Computed values

| Formula | Space group | System | Method | Remark | Electron affinity [eV] | experimental value |
|---|---|---|---|---|---|---|
| SiO2 (silica) | - | (110)-oriented slab, about 12 Å thick, with Se for the outermost O | PBE0@PBE | - | 3.2 | - |
| Cd2HgZn2S5 | R3m | (11-20) surface, 4.0 Å film | HSE03 | - | 3.6 | - |
| In3P2As(0 1 0) | Imm2 | 18.9 Å film | revTPSS | - | 4.2 | - |
| 2H ε-gallium selenide | - | 2D sheet, 3 layers | LDA | - | 4.2 | GaSe (phase not stated): electron affinity = 3.35 eV |
| ordered PbTe0.5Se0.5 | - | 2D sheet | PBE | - | 3.4 | - |
| tetradymite-type Sb2SeTe2 | R-3m | 2D sheet, 2 layers | HSE06 | - | 4.3 | - |
| ordered Sc0.5Ga0.5N(10-10) | R-3m | 5.4 Å film | PBEsol | - | 2.7 | - |
| Si (silicon) | - | (1 1 1) surface, 9.4 Å film, hydrogen-capped | PBE | - | 3.7 | - |
| Al5P3N2(11-20) | R3m | 3.6 Å film | PBEsol | - | 3.5 | - |
| Ga2SeS | Pmn21 | (100) surface, 7.5 Å film | PBEsol | - | 4.5 | - |
| SnGeSe2 | Pmc21 | sheet, 2 layers | LDA | doubtful | 4.3 | - |
| cubic double perovskite BYNO(1 1 0) | - | 8.9 Å film | HSE06@PBE | - | 2.7 | - |